First-principles data

| Formula | Space group | System | Functional | Defect formation energy [eV] |
|---|---|---|---|---|
| hexagonal Ta2Nb3N5 | P-6m2 | neutral vacancy on the Nb sublattice (VNb) (site 2 of 2), 40-atom cell, μi = μi(pure element) | DFT-PBEsol | 4.00 |